Simulation summary

crystal; symmetry; method; result
trigonal Ba₂SrO₃; P3̄m1; PBEsol; "mean long-wavelength refractive index 2.045; birefringence (ne − no) -0.001"
MgZn7S5Se3; P3m1; PBEsol; mean long-wavelength refractive index 2.500
rhombohedral CaCdSe₂; R3̄m; PBEsol; mean long-wavelength refractive index 2.775
trigonal GaInAl₂O₆; P3̄m1; PBEsol; "mean long-wavelength refractive index 1.984; birefringence (ne − no) -0.072"
orthorhombic Sc₂S₂Se; Immm; PBEsol; mean long-wavelength refractive index 3.048
trigonal LaZrSbO₆; P312; PBEsol; "mean long-wavelength refractive index 2.066; birefringence (ne − no) -0.158"
rhombohedral Sr₂AgO₂I; R3̄m; PBEsol; "mean long-wavelength refractive index 2.069; birefringence (ne − no) -0.017"
rhombohedral CsBiS₂; R3m; PBEsol; mean long-wavelength refractive index 2.813
rhombohedral Cs₂RbWO₃F₃; R3; PBEsol; "mean long-wavelength refractive index 1.652; birefringence (ne − no) -0.061"
Ca4MgSe5; R-3m; PBEsol; "mean long-wavelength refractive index 2.455; birefringence (ne − no) 0.002"
hexagonal CaZnOTe; P6₃mc; PBEsol; mean long-wavelength refractive index 2.573
rhombohedral Zn₂In₃AlO₈; R3̄m; PBEsol; mean long-wavelength refractive index 2.110
tetragonal Li₂AgPO₄; I4̄2m; PBEsol; "mean long-wavelength refractive index 1.815; birefringence (ne − no) -0.067"
KScS2; P-3m1; PBEsol; "mean long-wavelength refractive index 2.402; birefringence (ne − no) -0.422"
tetragonal LiTaN₂; I4̄2d; PBEsol; "mean long-wavelength refractive index 2.515; birefringence (ne − no) 0.281"